Compound; Symmetry; System; Functional; Remark; Result
Ru; P63/mmc, No. 194; Hf on Ru's site at the top of the slip by 1/3[1-100] on (0001); RPBE on r2SCAN geometries; "not checked against measurements; the reference site may not be converged"; segregation energy (on the site nearest the fault plane, negative if bound) -0.628 eV
SiC; P63mc, No. 186; B on C's site at the stacking fault (4,1) on (0001), polytype 4H, Zhdanov numbers along the outward normal of the Si face, net charge -1; PBEsol on rescaled r2SCAN geometries (VASP); "not checked against measurements; uncertain by about 0.005 eV from the potential step across the fault"; "segregation energy (on the site nearest the fault plane, negative if bound, from the bulk's cubic site, from the side of the polar fault on which the guest's energy is lower) 0.039 eV; segregation energy (on the lowest site near the fault, negative if bound, from the bulk's cubic site, from the side of the polar fault on which the guest's energy is lower) -0.055 eV"
Rh; Fm-3m; Re on Rh's site at the intrinsic stacking fault on (111); PBEsol on r2SCAN geometries; not checked against measurements; segregation energy (on the site nearest the fault plane, negative if bound) -0.123 eV
Si; Fd-3m; C on Si's site at the intrinsic stacking fault on (111), charge 0; HSE06 on r2SCAN geometries; not checked against measurements; "segregation energy (on the site nearest the fault plane, negative if bound) 0.044 eV; segregation energy (on the lowest site near the fault, negative if bound) 0.000 eV"
NiAl; Pm-3m; Ga on Al's site at the antiphase boundary on (110), with a shift of 1/2[1-11], after sliding sideways from the ideal structure; RPBE on r2SCAN geometries; not checked against measurements; segregation energy (on the site nearest the fault plane, negative if bound) -0.120 eV
aluminum nitride AlN; F-43m, No. 216; N vacancy at the intrinsic stacking fault on (111), charge state +1; r2SCAN (VASP); "not checked against measurements; uncertain by about 0.02 eV from the potential step across the fault"; "segregation energy (on the site nearest the fault plane, negative if bound, from the side of the polar fault on which the guest's energy is lower) 0.332 eV; segregation energy (on the lowest site near the fault, negative if bound, from the side of the polar fault on which the guest's energy is lower) 0.007 eV"
Au; Fm-3m, No. 225; Os on Au's site at the top of the slip by 1/6[11-2] on (111); r2SCAN; not checked against measurements; "segregation energy (on the site nearest the fault plane, negative if bound) 0.117 eV; segregation energy (on the lowest site near the fault, negative if bound) 0.012 eV; change in the fault energy per 1% of sites (estimated for a dilute random solution) 6.1 mJ/m²"
substitutional Sn at a top-layer Si site of Co/Si-terminated CoSi(100); -; -; RPBE on rescaled rev-vdW-DF2 geometries; the same calculation in rev-vdW-DF2 missed its lab check on pure metals; segregation energy (from the like site 4.4 Å deep, negative if this site is favored) -2.17 eV